{"formula": "Y6CN2", "sg": "C2/m", "xc": "r²SCAN+rVV10", "DFT (r2SCAN+rVV10) work of adhesion to the magnesium (0001) surface [J m⁻²]": 1.76}